[PBEsol on HSE06 geometries] monoclinic HfO2 in P21/c, Ti on Hf's site next to interstitial Li, charge 0, spin 1/2, about C1 symmetry, nucleus: O with 1 Ti at 2.12 Å and 3 Hf at 2.13 to 2.22 Å, 2.12 Å from the atom with the most spin: isotropic hyperfine parameter a for ¹⁷O = 2.40 MHz, ¹⁷O anisotropic hfi parameter (A∥ − a)/2 = -1.95 MHz, ¹⁷O nuclear quadrupole coupling e²Qq/h = 0.86 MHz, site spin magnetisation (Voronoi-cell integration) = 0.016 electrons